First-principles data

| Crystal | Case | Method | Remark | Equilibrium charge state at EF = E_VBM of monolayer WSe2 [e] | Stable charge state with the Fermi level at the conduction band minimum of monolayer WSe2 [e] |
|---|---|---|---|---|---|
| Se vacancy near the amorphous Al2O3/monolayer WSe2 interface | distance 1.6 Å from interface 1 into the WSe2 monolayer, site bonded to 3 W atoms | HISS | one site in one model; shallow levels aren't counted; includes a wider rearrangement of the stack | 0.00 | -1 |